First-principles data

## NbRhPt3(0 0 1) surface (Cmcm), thickness t = 5.8 Å
HSE06 hybrid DFT results
calculated band gap: 0.00 eV

## vacancy-ordered double perovskite caesium zirconium chloride(1 1 0) surface, thickness t = 14.6 Å
SevenNet-l3i5 (machine-learned potential) results
specific surface energy: 0.05 J/m^2

## ordered HgS0.5Se0.5 (I-42d), substitutional Bi impurity at the Se site (BiSe), 1 in every 10 substituted
SOGGA results
substitution energy E_sub: 1.63 eV

## ordered BaTe0.5Se0.5S (Pm)
r2SCAN+D3(BJ) results
volume per atom: 31.8 Å3/atom

## CsNa2H3 (Immm)
r2SCAN50 results
calculated largest spacing between adjacent energy levels near the Fermi level: 6.343 eV
calculated energy of the lowest unoccupied state relative to the highest occupied state: 6.343 eV

## Ir3PtCu4 (C2/m), Ag substituting for Ir (next to 8 Cu, 2 Ir and 2 Pt), 16.7% Ag
r2SCAN meta-GGA results
electronic DOS in a window of about ±0.4 eV centered on the Fermi energy: 0.849 states/eV per atom

## NbMoS4 (Pmmn), isolated sheet, 1 ML
HSE06+D3(BJ) results
electronic DOS in a window of about ±0.2 eV centered on the Fermi energy: 0.252 states/eV per atom

## Nb3W4Mo4, film with its surfaces parallel to the (100) planes, thickness: approx. 14 Å, indexing: ordered cell, substitution: Co for outermost W
DFT (PBEsol) results
average nearest-neighbor distance ⟨dNN⟩: 2.564 angstrom
vertical height h between the lowest and highest atoms: 12.10 angstrom
shortest interatomic distance between a substituted site and the remainder of the film: 2.342 angstrom

## ordered PbS0.2Te0.8(1 0 0) surface (C2/m), thickness t = 12.9 Å
r2SCAN+rVV10+SOC results
remark: doubtful: it includes the strain energy of another functional's geometry
specific surface energy: 0.40 J/m^2

## Ti3Ru2Pt (P4/mmm), (101) surface, 5.9 Å film
vdW-DF3-opt1 results
electronic DOS in a window of about ±0.2 eV centered on the Fermi energy: 0.932 states/eV per atom

## osbornite (titanium(III) nitride), substitutional Ni impurity at the Ti site (NiTi), 1 in every 16 substituted
r2SCAN meta-GGA results
lattice constant a: 4.229 angstrom
doped-site bond distance d_avg, averaged over the 6 nearest neighbours: 2.123 angstrom
relative change in mean atomic volume: -0.224 %

## Au2Al (I4_1/amd), neutral Au on the Al site (AuAl), gold-rich, 30 atoms/cell
MS-B86bl results
remark: doubtful: it includes the strain energy of another functional's geometry
formation energy: 0.09 eV

## orthorhombic platinum monosilicide (Pnma), substitutional Mg impurity at the Pt site (MgPt), 1 in every 16 substituted
r2SCAN meta-GGA results
substitution energy E_sub: 1.88 eV

## La3HfBi5 (P63/mcm), Y substituting for La, 1 in 12
DFT (PBEsol) results
electronic DOS in a window of about ±0.4 eV centered on the Fermi energy: 0.341 states/eV per atom

## NiCuC4N4, neutral C on the N site (CN) in a sheet, supercell size: 20 atoms
N12-SX results
valence band maximum below the vacuum level: 6.67 eV

## ordered Hg2NI0.5Cl0.5 (P6_3/mmc)
DFT-LDA results
remark: doubtful: it includes the strain energy of another functional's geometry
excess enthalpy over a mechanical mixture of P63/mmc Hg2NCl and P63/mmc Hg2NI: -5.671 meV atom⁻¹

## Nb2Cu(1 0 0) surface (I4/mcm), thickness t = 12.5 Å
r2SCAN+SOC results
electronic DOS in a window of about ±0.2 eV centered on the Fermi energy: 1.001 states/eV per atom

## ZnNbF6 (P312), neutral interstitial O atom (O(i)), 24-atom supercell, elemental reference states
TM results
remark: doubtful: it includes the strain energy of another functional's geometry
formation energy: -4.06 eV

## ZrPdSi (Pnma), substitutional Mn impurity at the Pd site (MnPd), 1 in every 8 substituted
DFT (PBEsol) results
substitution energy E_sub: 1.24 eV

## ordered In0.5Ga0.5Se0.75Te0.25 (Pm), isolated sheet, 2-layer stack
vdW-DF2 results
calculated direct gap Eg,dir: 0.420 eV

## TiIrCoSi (F-43m)
DFT (PBEsol) results
remark: not the ground state
heat of formation: -0.72 eV atom⁻¹

## Co2Pd(10-10) surface (P-62m), thickness t = 3.9 Å
HSEsol results
calculated band gap: 0.00 eV

## Fe2Pt3 (Fdd2)
MEAM (force field) results
bulk modulus B0: 233 GPa

## Mg3Y2Si3N8 (Pm)
r2SCAN0 results
calculated largest spacing between adjacent energy levels near the Fermi level: 3.366 eV
calculated energy of the lowest unoccupied state relative to the highest occupied state: 3.366 eV

## In2Ga2BAs5(1 0 0) surface (I-4m2), thickness t = 5.9 Å
optB88-vdW results
remark: doubtful
work function: 4.77 eV

## YTiIr2Al(1 0 0) surface (I-4m2), thickness t = 8.0 Å
DFT-LDA results
electronic DOS in a window of about ±0.2 eV centered on the Fermi energy: 0.836 states/eV per atom

## Mo3Re2S10 (Cm)
rev-vdW-DF2 results
remark: doubtful: the average over energy may be far from the value at the Fermi level itself, and can even change the other way
electronic DOS in a window of about ±0.4 eV centered on the Fermi energy: 0.376 states/eV per atom

## Na3LiWO5 (P-1), neutral W on the Na site (WNa) (site 2 of 3), supercell size: 40 atoms
DD-PBE0 results
remark: doubtful: differences from other cells or methods may come from unequal k-meshes, smearings or other settings
maximum site-projected spin moment: 1.279 Bohr magnetons

## In2AlSb3 (Pmmn), neutral F interstitial, 24-atom cell
BLYP results
electronic DOS in a window of about ±0.4 eV centered on the Fermi energy: 0.371 states/eV per atom

## Rh2B (Pnma), (010) surface, 5.7 Å film
WC results
electronic DOS in a window of about ±0.2 eV centered on the Fermi energy: 1.118 states/eV per atom

## MgPd4Zn2Ga (P4/mmm), neutral Ga vacancy, 32-atom cell
r2SCAN meta-GGA results
average nearest-neighbor outward relaxation at the defect site: -0.021 angstrom
maximum host-atom displacement: 0.107 angstrom

## Cs3As2Cl9 (P-3m1), Ba substituting for Cs (site 2 of 2), 1 in 6
PBEsol+D3(BJ) results
total magnetization of the cell: 1 Bohr magnetons
maximum site-projected spin moment: 0.387 Bohr magnetons